Computed values

the reaction Ru(dmbd)(CO)3* → Ru(CO)3* + dmbd* on Ru(0001) precovered with 3.8 CO per nm², 1.59 nm² cell, dmbd: 2,3-dimethylbutadiene / harmonic transition-state theory on optB88-vdW//rev-vdW-DF2 (remark: the same calculation in rev-vdW-DF2 missed its lab check on clean surfaces' barriers; the barrier may be far too high, as the top wasn't joined to the reactant; no saddle, as the path falls straight to the products; may be too fast, as any rise to the separated fragments isn't counted) / log10 of the reactive sticking coefficient at 300 °C, neglecting site blocking by the layer: 0.0
dissociation of adsorbed H2O2 into 2 adsorbed OH on Ir(111) at a Cp precoverage of 1.9 nm⁻², supercell area of 1.61 nm² / harmonic transition-state theory on optB88-vdW//rev-vdW-DF2 (remark: the same calculation in rev-vdW-DF2 missed its lab check on clean surfaces' barriers; the layer has a lower arrangement that the search missed; any barrier to entering the layer is left out) / log10 of the reactive sticking coefficient at 300 °C, neglecting site blocking by the layer: 0.0
reaction Rh(EtCp)(chd)* → Rh(chd)* + (EtCp)* on Rh(111) precovered with 1.3 (EtCp) per nm², 1.57 nm² cell, chd: 1,3-cyclohexadiene / harmonic transition-state theory on rev-vdW-DF2 (remark: this method missed its lab check on clean surfaces' barriers; the path may rise further; any barrier to entering the layer is left out; only an estimate, as no saddle converged; may be too fast, as any rise to the separated fragments isn't counted) / log10 of the reactive sticking coefficient at 300 °C, neglecting site blocking by the layer: 0.0
the reaction Mo(CH2CHCH2)Cp(CO)2* → Mo(CH2CHCH2)(CO)2* + (Cp)* on Mo(110) precovered with 4.6 O per nm², 1.75 nm² cell / harmonic transition-state theory on r²SCAN+rVV10//rev-vdW-DF2 (remark: the same calculation in rev-vdW-DF2 missed its lab check on clean surfaces' barriers; the barrier may be too high, as the path starts above the reactants' lowest state; any barrier to entering the layer is left out; DFT didn't follow the whole path; may be too fast, as any rise to the separated fragments isn't counted) / log10 of the reactive sticking coefficient at 300 °C, neglecting site blocking by the layer: 0.0